* clean tungsten (110) surface, reaction MoOCl4 → MoOCl3* + Cl* at a full inhibitor layer of butanethiol (bound by BuSH → C4H9* + S* + ½ H2; 2.7 per nm²), supercell area of 1.48 nm²: optB88-vdW//r²SCAN+rVV10 (remark: not checked against measurements; an unconfirmed saddle; the inhibitors move aside, over an unknown barrier) transition-state energy (relative to the separated reactants) -1.85 eV, activation barrier (from the adsorbed state) 0.44 eV